DFT results

| Crystal | System | Theory | Remark | Net Si growth per cycle (200 °C) [atoms/nm²] | Net Ti growth per cycle (200 °C) [atoms/nm²] |
|---|---|---|---|---|---|
| thermal TiSi₂ ALD on Si-terminated C49-TiSi₂(021) (a < c < b) using TiI₄/SiH₂Cl₂ cycles | doses: 10 Pa for 2 s then 100 Pa for 10 s, with 5 s purges | a mean-field microkinetic model on RPBE//rev-vdW-DF2 (worse than guessing on published processes) | this model missed its lab check; no growth of TiSi2; that may be false, as this functional puts deposition too far uphill; not yet steady | 0.00 | -0.013 |